DFT results

[r2SCAN meta-GGA] W in #229, phosphorus in an interstitial position, in 1 bar PH3 + 1 bar H2, provided no compound precipitates (remark: not checked against measurements): log10 of the phosphorus solubility (atoms per host atom) at 100 °C = -77.1, log10 of the phosphorus solubility (atoms per host atom) at 400 °C = -42.4, log10 of the phosphorus solubility (atoms per host atom) at 800 °C = -26.2
[r2SCAN meta-GGA] Rh in Fm-3m, interstitial P, under 1 bar of P2, if no compound forms (remark: not checked against measurements): log10 of the phosphorus solubility (atoms per host atom) at 100 °C = -2.5, log10 of the phosphorus solubility (atoms per host atom) at 400 °C = -3.7, log10 of the phosphorus solubility (atoms per host atom) at 800 °C = -4.2